First-principles data

| crystal | space group | system | experiment | theory | remark | result |
|---|---|---|---|---|---|---|
| Mo2SSe3 | P-1 | neutral Mo interstitial, 24-atom cell | - | rev-vdW-DF2 | doubtful: the moment doesn't fit the electron count, so bands are partly filled on this k-mesh | net spin moment of the cell 3.727 μB; largest spin moment on one atom 2.187 μB |
| Fe | No. 225 | - | Fe (Im-3m): shear modulus = 80 GPa (average value for common material), Young's modulus = 211.4 GPa (293 K, soft iron); Fe (cubic): Poisson's ratio = 0.2945 (298 K) | PET-OMat-S (machine-learned potential) | - | shear modulus (Hill average) 99.82 GPa; Young's modulus (Hill average) 229.0 GPa; elastic constant C11 168.0 GPa; elastic constant C12 78.18 GPa; elastic constant C44 169.0 GPa; Poisson's ratio (Hill average) 0.147 |
| Li₂TaNbO₆ | No. 148 | Ti incorporated on the Nb sublattice (Ti_{Nb}), 1 out of 4 | - | DFT-PBEsol | - | lattice constant a 5.147 Å; lattice constant c 13.72 Å; mean distance from the doped site to its 6 nearest neighbours 1.961 Å; change in volume per atom -0.782 % |
| LaYNb₂O₈ | No. 3 | - | - | DFT-HSE06 | - | calculated band gap 4.88 eV |
| GaAlO₃(0001) | No. 148 | t_film = 8.9 Å | - | PBE+D4 | doubtful: it includes the strain energy of another functional's geometry | surface energy 1.37 J/m² |
| cubic TiH₂(110) | - | t_film = 6.2 Å | - | RPBE | - | density of states within about 0.2 eV of the Fermi level 0.612 states/eV per atom |
| Y₂GeI₂ | No. 166 | nanosheet, number of layers: 3 | - | DFT (LDA) | - | ionization energy 4.72 eV |
| ordered Sn₀.₅Ge₀.₅Se(110) | No. 36 | t_film = 8.3 Å | - | DFT-r2SCAN | - | electron affinity 3.83 eV |
| Ta₃NbN₄O₄ | No. 8 | C incorporated on the N sublattice (C_{N}) (next to 1 Nb and 1 Ta), 12.5% C substitution | - | DFT-PBE | - | net spin moment of the cell 0.999 μB; largest spin moment on one atom 0.252 μB |
| diamond cubic Si(111) | - | slab thickness 12.6 Å, H-passivated | - | DFT-PBEsol | - | surface energy relative to the bulk and H2 molecules 0.161 J/m² |
| Ag₂PbSnSe₄ | No. 82 | - | - | DFT-PBEsol | - | calculated widest gap near the Fermi level 0.399 eV; calculated gap between filled and empty levels 0.399 eV |
| Ag2S | Pn-3m | - | Ag2S (α, monoclinic, P21/c): density = 7.234 g/cm³ (pycnometric) | DFT-PBE | - | lattice constant a 5.443 Å; density 5.104 g/cm³; mean distance to the nearest neighbour 2.357 Å; mean distance from S to its 4 nearest neighbours 2.357 Å |
| NbMoSe₂Te₂ | No. 187 | vanadium incorporated on the Nb sublattice, 25% V substitution | - | vdW-DF | doubtful | density of states within about 0.4 eV of the Fermi level 0.445 states/eV per atom; spin polarisation near the Fermi level -14.21 % |
| In₂AlGaO₆ | No. 146 | - | - | DFT-PBEsol | - | mean electronic relative permittivity 4.435; long-wavelength refractive index (mean over directions) 2.106; birefringence (extraordinary less ordinary index) -0.067 |
| zinc blende CdS(110) | - | t_film = 6.2 Å | CdS (phase not stated): ionisation energy = 6.7 eV (single crystal, (110) face, 1x1 surface) | DFT-PBEsol | - | ionization energy 5.86 eV |
| MgZn₅O₆ | No. 157 | neutral Zn vacancy (V_{Zn}) (site 1 of 2), simulation box of 36 atoms | - | DFT-PBE | - | net spin moment of the cell 1.995 μB; largest spin moment on one atom 0.252 μB |
| beta-AgMgSb(100) | No. 129 | t_film = 6.7 Å | - | MACE-MPA-0 (machine-learned potential) | - | surface energy 0.52 J/m² |
| Li4Zn3CdAs4 | P-43m | - | - | PET-OMAD-S (machine-learned potential) | - | transverse speed of sound in a polycrystal 2.776 km/s; elastic Debye temperature 350.7 K |
| Bi2Sb2Se3Te3 | Cm | sheet, 1 layer | - | DFT (LDA) | doubtful | ionization energy 5.56 eV |
| Sb₂Se₃ | No. 62 | nanosheet, 1-layer | bulk Sb2Se3 (orthorhombic, Pnma): smallest direct gap = 1.17 eV (298 K) | r2SCAN0 | - | calculated smallest direct gap 2.102 eV |
| NbW | P21/m | (001) surface, 5.3 Å film | - | DFT-PBE | - | density of states within about 0.2 eV of the Fermi level 1.115 states/eV per atom |
| anatase-type SnO₂ | No. 141 | neutral Sn vacancy (V_{Sn}), simulation box of 30 atoms | - | DFT-PBEsol | - | net spin moment of the cell 4 μB; largest spin moment on one atom 0.710 μB |
| TiTaSi₄ | No. 22 | neutral Ta vacancy (V_{Ta}), simulation box of 48 atoms | - | DFT-r2SCAN | - | mean outward shift of the defect site's first shell of neighbours -0.085 Å; largest shift of a host atom 0.208 Å |
| GaVC₂ | No. 156 | - | - | PET-OMAD-S (machine-learned potential) | - | formation energy 0.42 eV per atom |